{"formula": "PtSeSO8", "sg": "Cm", "xc": "PET-OMat-S+D3(BJ) (machine-learned potential)", "atomic volume [A^3/atom]": 14.1}
{"formula": "Hf4Ge4Se3S", "sg": "I4mm", "xc": "DFT-PBEsol", "atomic volume [A^3/atom]": 18.0}
{"formula": "BAl3P2As2", "sg": "#25", "xc": "GFN1-xTB (tight binding)", "atomic volume [A^3/atom]": 19.1}
{"formula": "ordered NbMo0.5W0.5", "sg": "#44", "xc": "r2SCAN+rVV10", "atomic volume [A^3/atom]": 16.6}
{"formula": "barium aluminum niobium oxide (Ba2AlNbO6)", "sg": "#225", "xc": "MACE-MPA-0 (machine-learned potential)", "atomic volume [A^3/atom]": 13.1}
{"formula": "indium gallium nitride (In2GaN3)", "sg": "#164", "case": "uniaxially strained by +0.75% along [0001]", "xc": "GFN1-xTB (tight binding)", "atomic volume [A^3/atom]": 13.1}
{"formula": "intermetallic Co2NiAl", "sg": "#123", "case": "uniaxially strained by -2% along [110]", "xc": "DFT-HSE06", "atomic volume [A^3/atom]": 11.5}
{"formula": "Bi3SbS4Br4", "sg": "P1", "case": "+2.4% biaxial strain in the (100) plane", "xc": "HSE06+D3(BJ)", "atomic volume [A^3/atom]": 26.8}